crystal; system; functional; longest bond length from Ta to hydroxide [Å]
TaO(C2H4NO2)2(OH)2⁻ (aq); "pentagonal bipyramidal, singlet, ligand bound by 2 amine N and 2 carboxyl O; ligand, in any protonation state: glycinate"; B3LYP-D4/C-PCM with no outer waters; 2.101